DFT results

The Al_N defect in Ti2N [P42/mnm, #136] was studied in DFT (r2SCAN), where its local magnetic moment on Al equals 0.0 μ_B, its relaxation volume ΔV_rel equals 19.7 Å³ and its shortest aluminum-titanium distance equals 2.32 angstrom.
Within DFT (LDA), wz-Al0.75Sc0.25N with O impurities on 6.25% of anion lattice sites, compensated by vacancies on 2.08% of cation lattice sites ((0001)-oriented film at -3% biaxial strain, single Al35Sc12N45O3 special quasirandom structure) (remark: not checked against measurements) is found to have a √(C33^D/ρ) of 9.77 km s⁻¹.
The Ni_Ga defect in ZB GaAs (total magnetization (μB): 2 for q = -1, 1 for q = -2) was studied in DD-r2SCAN (remark: from an extrapolated curve; such barriers missed their lab check, and real ones can be far lower), where its Eb,p (classical, CC diagram, q = -2 before capture) equals 2.40 eV.
the gas-phase reaction Al(OtBu)3 + H2S → Al(OtBu)2(SH) + tBuOH was studied in r2SCAN-D4//PBE0-D3(BJ) (remark: not checked against measurements), where its ΔH_298K for the reaction equals 27.4 kJ/mol.
the gas-phase reaction Ti(NMe2)4 → TiH(NMe2)3 + MeN=CH2 was studied in PBE0-D3(BJ), where its modulus of the imaginary harmonic frequency of the transition structure equals 84 cm⁻¹, its interatomic distance between carbon and hydrogen in the transition state, for the bond that breaks equals 2.110 angstrom, its interatomic distance between titanium and nitrogen in the transition state, for the bond that breaks equals 2.597 angstrom and its internuclear distance of the partially formed Ti-H bond in the activated complex equals 1.776 angstrom.
Pd_5/AlN(10-10) (clean surface) (most stable isomer lying flat on the surface) was studied in r2SCAN+rVV10, where its minimum Pd–Pd distance within the cluster equals 2.58 angstrom, its min. distance to a surface nitrogen atom equals 2.05 angstrom, its total Bader charge of the cluster equals -1.33 e, its total Hirshfeld spin moment of the cluster equals 1.6 μ_B and its cluster–support adhesion energy, E_adh (gas-phase cluster fixed in the adsorbed geometry as reference, positive for binding) equals 10.94 eV.
Within DFT-PBEsol, the ledge along [010] on the (100) surface terminated by the Al layer of AlNi [Pm-3m, #221] (unreconstructed single-layer step, vicinal (501) surface, terrace width 14.3 Å, most stable edge termination in PBEsol at mid-range chemical potentials, lowest-coordinated atom 8-fold Al, deficit of 0.5 Al atoms per period relative to bulk plus terraces) (remark: the same calculation in r2SCAN+rVV10 missed its lab check; not converged with the slab's thickness or the k-mesh) is found to have an E_step per period (μ halfway between the pure-element limits) of 24 meV, a step formation energy β per unit length (chemical potentials halfway between the elemental limits) of 8.3 meV/Å, an E_step per period (Ni-rich, μ_Ni = μ of pure Ni) of -316 meV and an E_step per period (Al-rich, μ_Al = μ of pure Al) of 363 meV.
Within DFT (r2SCAN), O migration by the interstitial mechanism in Al [Fm-3m] (at the highest saddle for diffusion in three dimensions, O next to 4 Al) (remark: rough, from a coarse k-mesh) is found to have a relaxation volume ΔV_rel of 9.0 Å³.
hydrogen interstitial close to the amorphous HfO2/amorphous InGaZn4O7 interface (d = 1.1 Å from interface 1 into a-HfO2, bonding: 1 O (q = +1), 1 Hf + 1 Zn (q = -1)) was studied in hybrid DFT (HSE06) (remark: one site in one model; shallow levels aren't counted), where its charge state stable throughout the band gap of amorphous InGaZn4O7 equals 1 e.
Within harmonic transition-state theory on r2SCAN+rVV10//rev-vdW-DF2, the reaction Al(CH3CH(CH2)CH3)(N(CH3)2)* → Al(N(CH3)2)* + CH3CH(CH2)CH3* on Al-terminated Al3Ti(110) (remark: the same calculation in rev-vdW-DF2 missed its lab check on barriers) is found to have a log10(kf/s⁻¹) at 200 °C of 2.2, a log10(kf/s⁻¹) at 300 °C of 4.2 and a log10(kf/s⁻¹) at 400 °C of 5.6.
Within scalar-relativistic PBE0, an isolated system of one neutral argon atom and one neutral lutetium atom (most stable electronic state found, E = 0 for the dissociated atoms) (remark: not checked against measurements) is found to have an interatomic potential energy U(r) at r = 0.3 Å of 7445.7 eV, an interatomic potential energy U(r) at r = 0.35 Å of 4965.6 eV, an interatomic potential energy U(r) at r = 0.4 Å of 3432.8 eV, an interatomic potential energy U(r) at r = 0.45 Å of 2413.2 eV, an interatomic potential energy U(r) at r = 0.5 Å of 1722.3 eV and an interatomic potential energy U(r) at r = 0.6 Å of 937.3 eV.
Within ωB97M-V//ωB97X-D3(BJ), the loss of I⁻ from CI3 on gas-phase electron attachment to leave neutral CI2 (remark: not checked against measurements) is found to have an Eth (thermochemical, 0 K) of -1.05 eV.